DFT results

## FeON (I4/mmm)
r²SCAN results
average phonon frequency: 389 cm⁻¹
Debye temperature θD from the average phonon frequency: 747 K
widest phononic band gap: 1369 cm⁻¹
ZPE: 72.4 meV/atom
gravimetric heat capacity at constant volume (298 K): 0.685 J/g·K

## Nb2TiBa3O9 (No. 164)
r²SCAN+U results
remark: without LO-TO splitting
highest phonon wavenumber at q = 0 (without LO–TO splitting): 636 cm⁻¹

## monoclinic GeP (No. 12)
r²SCAN+rVV10 results
Ge-projected ⟨ωph⟩: 194 cm⁻¹
P-projected ⟨ωph⟩: 288 cm⁻¹

## Nb3TiLaBa4O15 (No. 156)
r²SCAN results
remark: has imaginary modes; without LO-TO splitting
highest phonon wavenumber at q = 0 (without LO–TO splitting): 853 cm⁻¹

## La2(CN2)NCl (Cmmm), holes
HSE06 + spin-orbit coupling results
peak relaxation-time-normalized power factor at 300 K: 7.5 ×10¹⁰ W/(m K² s)
peak relaxation-time-normalized power factor at 600 K: 15 ×10¹⁰ W/(m K² s)
peak relaxation-time-normalized power factor at 900 K: 19 ×10¹⁰ W/(m K² s)

## Ag2CaBa2S4 (No. 12), temp. 300 K
r²SCAN+rVV10 results
lattice thermal conductivity along the a axis: 1.0 W m-1 K-1
lattice thermal conductivity along the b axis: 1.5 W m-1 K-1
κ_lat (c axis): 0.96 W m-1 K-1

## wurtzite MgS (No. 186)
r²SCAN results
highest linear electro-optical (Pockels) coefficient: 1.59 pm/V
maximum electro-optic figure of merit n³r: 11.8 pm/V
maximum n³r/ε with ε along the applied field: 1.76 pm/V

## Sn4SrTe5 (No. 71)
HSE06 + spin-orbit coupling results
σ/τ (undoped, 300 K): 9.1e-05 ×10¹⁸ per Ω m s
σ/τ (undoped, 600 K): 0.033 ×10¹⁸ per Ω m s
σ/τ (undoped, 900 K): 0.37 ×10¹⁸ per Ω m s